Computed values

Gallium atoms randomly occupying rhodium lattice sites in cubic Rh [Fm-3m] (2.9 defects per 100 lattice sites, static lattice, directionally averaged) was studied in LDA + Kubo-Greenwood on PBEsol geometries, where its residual (zero-temperature) resistivity equals 9.7 μΩ-cm and its ratio of residual resistivity ρ0 to defect content equals 3.4 μΩ cm per % of sites.
SiH2Cl adsorbed on Co/Si-terminated CoSi(100) precovered with 1.9 (EtCp) per nm² (1.56 nm² cell) was studied in RPBE//rev-vdW-DF2 (remark: the same calculation in rev-vdW-DF2 missed its lab check on clean surfaces; the clean surface's cell may differ in width), where its adsorption energy difference from the bare surface (positive if weaker) equals 0.14 eV.